AlNbO3 (P-6m2) / r2SCAN meta-GGA / volume: 10.2 Å³/atom
ZnScGaZrN₄ (R3m) / r2SCAN meta-GGA / bulk modulus: 197 GPa
Li₃WO₄(OH) (P1̄), compare: mixture / RPBE / volume in RPBE: 10.70 Å³ per atom / formation energy in RPBE: -1.906 eV per atom
Cu2AuGe (Pmma) / r2SCAN meta-GGA / volume: 15.5 Å³/atom
Mg6Ti8N7 (R-3m) / r2SCAN meta-GGA / shear modulus: 75.1 GPa / Young's modulus: 183 GPa
cerium vanadate (P2/c) / r2SCAN meta-GGA / largest atomic moment: 0.49 μB / magnetisation: 0.16 T / lead of parallel spins over the best other order: 4 meV per magnetic atom
dicalcium silicide (P6̄2m) / HSE06 hybrid DFT / calculated band gap: 0.37 eV; vs measured: Ca2Si (Pnma): band gap = 0.9 eV (298 K)
La₂NbAg (Pmma) / r2SCAN meta-GGA / formation energy: 0.12 eV/atom
CoTa₂O₇ (P1̄) / r²SCAN+U+rVV10 / formation energy: -2.44 eV/atom
LiMg₂BiTe (I2₁2₁2₁) / r²SCAN+rVV10 / net magnetic moment: 0.00 μB/atom
Fe₂NiGa (P4/nmm) / r2SCAN meta-GGA / bulk modulus: 175 GPa
WFe₄B₂P (I4/mcm), double counting: fixed, bands: pbesol, kelvin: 600 / PBEsol+DMFT at 600 K with a fixed double counting / magnetic ions' share of the states at the poorer edge of the gap by DMFT, taken as 0 if there is no gap or a wide band sets it: 0.00 %